| Formula | Space group | System | Method | Remark | Result |
|---|---|---|---|---|---|
| strontium lead fluoride SrPb2F6 | Immm | neutral F vacancy (10-fold site), 36-atom supercell | HSE06 hybrid DFT | - | mean outward relaxation of the nearest neighbours around the defect -0.047 Å; max. displacement of host atoms 0.271 Å |
| Ir5Pt intermetallic | P4/mmm | (110) surface, d_slab = 3.8 Å | N12 | - | work function φ 5.45 eV |
| TaSn intermetallic | - | (001) film, thickness ≈ 11 Å, Pb substituted for the outermost Sn | r2SCAN meta-GGA | - | work function φ 3.98 eV |
| Mg3PdGa intermetallic | Pmmn | - | DFT (PBEsol) | - | density of states N(E) averaged over approximately EF ± 0.4 eV 0.355 states/eV per atom |
| wolframite-type NiMoO4 | P2/c | (001) surface, d_slab = 9.7 Å | DFT (PBEsol) | not the ground state | EA 6.10 eV |
| titanium platinum silicide Ti3PtSi4 | Pm | - | vdW-DF | - | density of states N(E) averaged over approximately EF ± 0.4 eV 0.612 states/eV per atom |
| V8Cr intermetallic | I4/mmm | (100) surface, d_slab = 17.7 Å | DFT-LDA | - | work function φ 4.06 eV |
| zirconium indium nitride Zr2InN | - | (11-20) film, thickness t ≈ 10 Å (ordered-cell indices), Bi substitution at the outermost In sites | r2SCAN meta-GGA | - | density of states N(E) averaged over approximately EF ± 0.2 eV 0.451 states/eV per atom |
| silver tin antimonide AgSnSb | F-43m | (110) surface, d_slab = 4.8 Å | HISS | - | work function φ 4.71 eV |
| lanthanum silver fluoride LaAgF4 | P4/mmm | (101) surface, d_slab = 13.2 Å | HISS | - | calculated energy gap 5.81 eV |
| ZrSnTe3S | - | sheet | DFT-LDA | - | density of states N(E) averaged over approximately EF ± 0.4 eV 0.316 states/eV per atom |
| BeZn2S3 | Imm2 | - | r2SCAN meta-GGA | doubtful | electron effective mass m* 0.25 mₑ |
| Sc4Pd2NiZn | R-3m | neutral Pd vacancy, 32-atom cell, from the pure elements | r2SCAN+rVV10 | - | ΔEf 2.31 eV |
| gold tin antimonide Au2SnSb | R3m | (11-20) surface, d_slab = 4.1 Å | vdW-DF-cx | - | density of states N(E) averaged over approximately EF ± 0.2 eV 0.469 states/eV per atom |
| Pb2HgO2Cl2 | C2/m | (010) surface, d_slab = 7.8 Å | DFT (PBEsol) | - | ionization potential (IP) 5.81 eV |
| Ti3Mn8Al | P3m1 | - | DFT (PBEsol) | - | density of states N(E) averaged over approximately EF ± 0.4 eV 1.133 states/eV per atom |